* monoclinic HfO2 in P21/c, Ta on Hf's site, charge 0, spin 1/2, about C1 symmetry, nucleus: Ta with 7 O at 2.01 to 2.22 Å, part of the defect and with the most spin: PBEsol on HSE06 geometries (remark: transition-metal guests' couplings missed their lab check; much of the isotropic part may be the PAW potential's error; the PAW potential made test molecules' isotropic parts too large; the orbital term is left out, and may be large; the isotropic part lacks core polarization) A_iso(¹⁸¹Ta) -267 MHz
* beta-Si3N4, Si-site Ta (TaSi), charge 0, spin 1/2, about Cs symmetry, nucleus: Ta with 5 N at 1.94 to 2.73 Å, part of the defect and with the most spin: PBEsol on HSE06 geometries (remark: transition-metal guests' couplings missed their lab check; much of the isotropic part may be the PAW potential's error; the PAW potential made test molecules' isotropic parts too large; the orbital term is left out, and may be large; the isotropic part lacks core polarization) A_iso(¹⁸¹Ta) -133 MHz